We ran DFT (LDA) on SrTiO3 (perovskite, 8 f.u.) with In-for-Ti substitution (×2) and O vacancy (×1) (most stable configuration found, fully relaxed, P1 symmetry, pseudocubic a ≤ b ≤ c, clamped single-domain values at 0 K) (remark: the same calculation in r2SCAN+rVV10 missed its lab check; the cell is polar, so this may be a frozen ferroelectric's response; omits the quantum motion that keeps real SrTiO3 non-polar) and found that its effective k value along a over ±1 MV/cm is 83.3, its induced polarization along the a axis at 1 MV/cm for the stiffer field polarity is 6.78 μC cm⁻², its stored energy density ∫E dP from 0 to 1 MV/cm along a, in the stiffer sense is 3.12 J/cm³, its a-axis polarisation induced by a field of 1 MV/cm in the more polarisable sense is 7.79 μC cm⁻² and its volumetric energy density on charging to 1 MV cm⁻¹ in the dielectrically softer sense along a is 3.65 J/cm³.
When Al-terminated θ-CuAl2(110) roughened by 0.5 monolayer of its own atoms on random lattice sites (mean of 2 samples, cut with its top layer 1.35 Å above the next (Al) layer, termination variant 1, 163 Å² surface cell) is calculated with LAK + Boltzmann transport (remark: the same calculation in r2SCAN missed its lab check on pure metals), the fraction of drift momentum lost in surface scattering, 1 - p (0 if specular) is 0.903, the resistivity increase due to surface scattering times film thickness, per surface, for thick films, averaged over the direction of current flow is 12.13 μΩ cm nm, the surface-scattering contribution to the resistivity–thickness product per surface, thick-film limit, current along [001] is 11.39 μΩ cm nm and the surface-scattering contribution to the resistivity–thickness product per surface, thick-film limit, current along [1-10] is 12.87 μΩ cm nm.